We ran r²SCAN on a (011)-oriented surface of Hf₂N₂S (#71) (N termination above Hf, from the bulk band edges) and found that its ionisation energy is 5.50 eV. We ran HSE on a (210)-oriented surface of BaBeF₄ (#62) (F termination above F and BaBeF, from the bulk band edges) and found that its ionisation energy is 10.59 eV. We ran r²SCAN on a (0001)-oriented surface of Al₅C₃N (#194) (AlN termination above Al, from the bulk band edges) and found that its ionisation energy is 4.76 eV. We ran HSE on a (010)-oriented surface of MgS₄Ta₂ (#44) (Mg termination above 2 S, from the bulk band edges) and found that its ionisation energy is 3.85 eV.